{"compound": "L10 NiFe (110)", "system": "t_film = 8.9 Å", "method": "PBE", "DOS near E_F (about ±0.2 eV) [states/eV per atom]": 0.854, "maximum local spin moment [μB]": 2.963}
{"compound": "Bi", "system": "thin film exposing the (11-20) face, thickness ≈ 12 Å, In substituted for the outermost Bi", "method": "PBEsol", "work function φ [eV]": 3.79}
{"compound": "MgAl (11-20)", "space_group": "R-3m", "system": "t_film = 9.1 Å", "method": "PBE", "remark": "doubtful", "DOS near E_F (about ±0.2 eV) [states/eV per atom]": 0.462}
{"compound": "VMnCrAlO6", "space_group": "R3", "method": "r²SCAN", "remark": "doubtful: it includes the strain energy of another functional's geometry", "excess enthalpy over a mechanical mixture of R3 VCr2AlO6 and R3 VMn2AlO6 [meV atom⁻¹]": 5.969}
{"compound": "Ti4Ni4GeSi3", "space_group": "Pm", "system": "Ag(Ni) center (site 1 of 4), 12.5% Ag doping", "method": "LDA", "remark": "doubtful: the average over energy may be far from the value at the Fermi level itself, and can even change the other way", "DOS near E_F (about ±0.4 eV) [states/eV per atom]": 0.516}
{"compound": "Ta4CN2", "space_group": "I4/mmm", "method": "r²SCAN", "DOS near E_F (about ±0.4 eV) [states/eV per atom]": 0.399}
{"compound": "Sr5P3O12", "space_group": "P-1", "method": "SevenNet-0 (machine-learned potential)", "atomic volume [Å3/atom]": 13.0}
{"compound": "Al5P4As", "space_group": "I-4", "system": "Al(As)^× center, 40-site supercell", "method": "HSE06@PBE", "computed max. energy gap near E_F [eV]": 0.662, "computed occupied-unoccupied gap [eV]": 0.662, "total spin moment m_s of the cell [μB]": 2, "maximum local spin moment [μB]": 0.197}
{"compound": "YNbO4", "space_group": "P21", "system": "neutral O vacancy (site 1 of 4), 24-atom cell", "method": "r²SCAN", "average displacement of first-nearest-neighbor atoms away from the defect site [Å]": 0.079, "maximum change in position of a host atom [Å]": 0.287}
{"compound": "SnGeSiN4", "space_group": "Pm", "method": "PBEsol", "modulus of rigidity (Hill average) [GPa]": 64.60, "isotropic Young's modulus in the Voigt–Reuss–Hill (VRH) scheme [GPa]": 166.9}
{"compound": "MoSSe", "space_group": "P-6m2", "method": "rev-vdW-DF2", "lattice parameter a [Å]": 3.232, "lattice parameter c [Å]": 12.67}
{"compound": "SnSi3", "space_group": "Fmm2", "system": "Ga(Sn) center, 12.5% Ga doping", "method": "PBEsol", "lattice parameter a [Å]": 3.996, "unit cell dimension b [Å]": 9.598, "lattice parameter c [Å]": 10.09, "change in average atomic volume [%]": -1.449}
{"compound": "ferroelectric LiTaO3", "method": "PBEsol", "static k value": 40.5, "experimental value": "static permittivity = 47 (LiNbO3 type, single crystal)"}
{"compound": "Ta3Ga2", "space_group": "P4/mbm", "system": "Pb substituting for Ga, 1 in 12", "method": "PBE", "DOS near E_F (about ±0.4 eV) [states/eV per atom]": 0.361}
{"compound": "TiVCo2Si2", "space_group": "Pmn21", "method": "PBE", "DOS near E_F (about ±0.4 eV) [states/eV per atom]": 0.812}
{"compound": "rhombohedral perovskite LaCuO3 (11-20)", "system": "t_film = 5.5 Å", "method": "r²SCAN", "computed energy band gap [eV]": 0.00}
{"compound": "orthorhombic ZnGeN2 (100)", "system": "t_film = 8.2 Å", "method": "HSE06@PBE", "electron affinity [eV]": 4.07}
{"compound": "tetragonal PbTiO3", "system": "Pb(Ti)^× center, 30-site supercell", "method": "PBEsol", "computed max. energy gap near E_F [eV]": 1.798, "computed occupied-unoccupied gap [eV]": 1.798}
{"compound": "CoAl", "space_group": "P63/mmc", "method": "PET-OMat-S (machine-learned potential)", "atomic volume [Å3/atom]": 12.3}
{"compound": "Sb2S3", "space_group": "C2/m", "system": "freestanding sheet, 2-layer", "method": "PBE+D3(BJ)", "IP [eV]": 5.85}
{"compound": "MgZn2As2P4", "space_group": "P-42m", "method": "r²SCAN", "ΔH_f [eV per atom]": 0.01}
{"compound": "GaAlP2 (11-20)", "space_group": "R3m", "system": "t_film = 5.8 Å", "method": "PBE", "electron affinity [eV]": 5.02}
{"compound": "TiNiSi2", "space_group": "P4/mmm", "method": "PW91", "DOS near E_F (about ±0.4 eV) [states/eV per atom]": 0.508}
{"compound": "W2Mo (001)", "space_group": "I4/mmm", "system": "t_film = 4.7 Å", "method": "PBE", "surface energy γ [J m⁻²]": 4.39}